Simulation summary

1. PbBe$_{2}$ZnSe$_{4}$ [Pm, monoclinic]: PET-MAD-S 1.6 (machine-learned potential) (remark: without LO-TO splitting) ω$_{max}$(Γ) 472 cm-1
2. AgTl$_{2}$AlF$_{6}$ [Fm$\bar{3}$m, cubic]: HSE06 (remark: without LO-TO splitting) ω$_{max}$(Γ) 543 cm-1
3. SrCuAgSnSSe$_{3}$ [P1, triclinic]: r²SCAN (remark: without LO-TO splitting) ω$_{max}$(Γ) 338 cm-1
4. Ba$_{4}$CaTe$_{5}$ [R$\bar{3}$m, rhombohedral]: PBEsol (remark: without LO-TO splitting) ω$_{max}$(Γ) 185 cm-1